We ran GGA-PBE on an isolated sheet of r-BN (R3m) (1 layer thick) and found that its electron affinity is 1.15 eV. In experiments on BN (cubic, F-43m), the electron affinity is -0.3 eV. When the (010) beta-WP2 surface (22.2 Å thin film) is calculated with DFT-LDA, the work function is 5.12 eV. We ran r2SCAN meta-GGA on Li2CaAg3 (P-3m1) and found that its density of states within about 0.4 eV of the Fermi level is 0.356 states/eV per atom. We ran r2SCAN meta-GGA on Ge at the Si position (GeSi) in alpha-WSi2 (substituted fraction x = 1/18) (remark: doubtful: it includes the strain energy of another functional's geometry) and found that its substitution energy is 0.81 eV. We ran GGA-PBEsol on Ag at the Ru position (AgRu) in RuAl2 (I4/mmm) (doped at 1 in 9, biaxially strained by -0.5% in the (001) plane) and found that its lattice constant a is 3.111 Å, its lattice constant c is 8.515 Å, its mean distance from the doped site to its 14 nearest neighbours is 2.809 Å and its change in volume per atom is 0.627 %. When a thin film exposing the (0001) face of SiO2 (ca. 13 Å thick) is calculated with r2SCAN+rVV10, the theoretical smallest direct gap is 4.396 eV. When Ge at the In position (GeIn) in ScInAl2N4 (I-4) (substituted fraction x = 1/4) is calculated with r2SCAN meta-GGA, the theoretical widest gap near the Fermi level is 2.833 eV and the theoretical gap between filled and empty levels is 0.000 eV. When Cl at the Se position (ClSe) (site 1 of 2) in Bi3Te2Se (P3m1) (substituted fraction x = 1/6) is calculated with DFT-LDA (remark: doubtful: it includes the strain energy of another functional's geometry), the substitution energy is -0.32 eV. We ran HSE06 hybrid DFT on the (100) HfSiO4 surface (P-421m) (4.5 Å thin film) and found that its ionization potential is 9.33 eV. When the (100) surface of Ni2TlSe2 (I4/mmm) (7.6 Å film) is calculated with GGA-PBE, the work function is 4.34 eV. When the (110) surface of thortveitite-type Mg2As2O7 (C2/m) (5.2 Å film) is calculated with PBE+D3(BJ), the ionization potential is 7.68 eV. When the (110) PtNiGa2 surface (P4/mmm) (4.2 Å thin film) is calculated with GGA-PBEsol (remark: doubtful), the density of states within about 0.2 eV of the Fermi level is 0.597 states/eV per atom. When Sb at the Se position (SbSe) (site 1 of 2) in W3MoS4Se4 (Pmm2) (substituted fraction x = 1/8) is calculated with rev-vdW-DF2 (remark: doubtful: the moment doesn't fit the electron count, so bands are partly filled on this k-mesh), the net spin moment of the cell is 0.745 μB and the largest spin moment on one atom is 0.077 μB. When Sr2Pt5Cd5 (Amm2) is calculated with r2SCAN meta-GGA (remark: doubtful: it includes the strain energy of another functional's geometry), the formation energy is -0.55 eV per atom. We ran GGA-PBEsol on the (11-20) ordered Ga0.8Al0.2Sb surface (R3m) (8.7 Å thin film) and found that its theoretical smallest direct gap is 0.999 eV. Measurements on Ga0.8Al0.2Sb (alloy, F-43m) find a band gap of 0.94 eV (300 K, cast ingot, p-type 8.6e17 to 2.8e18 cm-3, optical). When Fe4Co (C2/m) is calculated with GGA-PBE (remark: doubtful), the theoretical band gap is 0.00 eV. When InGaAsSb (R3m) is calculated with optB88-vdW, the density of states within about 0.4 eV of the Fermi level is 0.129 states/eV per atom. We ran PBE0@PBE on the (100) surface of SiGe (Ama2) (7.8 Å film, hydrogen-capped) and found that its electron affinity is 2.82 eV. We ran DFT-LDA on the (11-20) surface of CrZnTe2 (R-3m) (7.9 Å film) (remark: not the ground state) and found that its work function is 4.50 eV. When Ga2AlP2As (Cm) is calculated with SevenNet-0 (machine-learned potential) (remark: without LO-TO splitting), the highest zone-center phonon frequency is 387 cm⁻¹. When HfTiAg (I4mm) is calculated with PET-OMat-S (machine-learned potential), the lowest optical phonon at the zone centre (negative if imaginary) is 102.8 cm⁻¹. When neutral H in an interstitial position (H_i) in GeSi11 (Pmm2) (24 atoms per supercell) is calculated with HSE06 hybrid DFT, the theoretical widest gap near the Fermi level is 0.866 eV and the theoretical gap between filled and empty levels is 0.000 eV. When the (100) PtNiSi2 surface (Pmn21) (7.0 Å thin film) is calculated with GGA-PBE, the work function is 4.84 eV. When the (110) AlN surface (F-43m) (15.5 Å thin film) is calculated with RPBE, the ionization potential is 5.45 eV. In experiments on AlN (P63mc), the ionisation energy is 9.5 eV (air-exposed epitaxial film, unchanged after sputter and anneal, synchrotron ARUPS).